With HSE06, we obtain for Rh₃S₈ in R3̄, no. 148 a density of states within about 0.4 eV of the Fermi level of 0.261 states/eV per atom.
With r2SCAN+D3(BJ), we obtain for a neutral vacancy on the silicon sublattice (v_Si) (next to 4 Si, 1 Ti and 3 V) in TiVSi₄ in C2/m, no. 12 (36-atom cell) a density of states within about 0.4 eV of the Fermi level of 0.333 states/eV per atom.
Calculations on a gold atom occupying a palladium lattice site (Au_Pd) in Co₃Pd in P4/mmm, no. 123 (1 in 8) with PBEsol yield a density of states within about 0.4 eV of the Fermi level of 1.100 states/eV per atom, a spin polarisation near the Fermi level of -66.93 %, a net spin moment of the cell of 43.3 μB and a largest spin moment on one atom of 1.791 μB.
With r2SCAN, we obtain for a neutral vacancy on the lanthanum sublattice (V_La) (site 3 of 5) in MgLa₁₄Bi in P4/mmm, no. 123 (32-atom cell) a density of states within about 0.4 eV of the Fermi level of 1.415 states/eV per atom.
Calculations on a neutral Co vacancy (next to 6 Co, 2 Ru and 4 Ta) in Ta2Ru3Co3 in P4mm (32-atom cell) with AM05 yield a density of states within about 0.4 eV of the Fermi level of 1.170 states/eV per atom.
Calculations on an aluminum atom occupying a tin lattice site (Al_Sn) (next to 6 In and 6 Sn) in In₇Sn₅ in Pmm2, no. 25 (6.67% Al) with r2SCAN+SOC yield a density of states within about 0.4 eV of the Fermi level of 0.453 states/eV per atom.
With rVV10, we obtain for D022 niobium trialuminide in I4/mmm, no. 139 a density of states within about 0.4 eV of the Fermi level of 0.171 states/eV per atom.
Calculations on Sr₃BiS₄ in I4/mmm, no. 139 with vdW-DF3-opt1 yield a density of states within about 0.4 eV of the Fermi level of 0.172 states/eV per atom.